Calculated properties

r2SCAN+D3(BJ) predicts that an isolated sheet of Pt3 Se7 Te1 Ti1 (space group Cm) (2-layer-thick film) has a cleavage energy E$_{cl}$ of 0.4 J/m^2.
r2SCAN+rVV10 predicts that the (11-20) surface of NiAs-type CoSb (space group P63/mmc) (5.7 Å film) (remark: doubtful) has a density of states within about 0.4 eV of the Fermi energy of 0.776 states/eV per atom, a spin polarization around the Fermi energy of -18.85 % and a largest local spin magnetic moment μ$_{spin}$ of 1.469 μ_B.
hybrid DFT (HSE06) predicts that a (10$\bar{1}$0)-oriented surface of BaO (baria) (space group P6$_{3}$/mmc) (11.7 Å thin film) has a γ$_{surf}$ of 0.5 J/m^2.
HSEsol predicts that a (11$\bar{2}$0)-oriented surface of Ni1 O6 Pt1 Sr2 (space group R$\bar{3}$) (5.6 Å thin film) has an ionisation energy of 6.1 eV.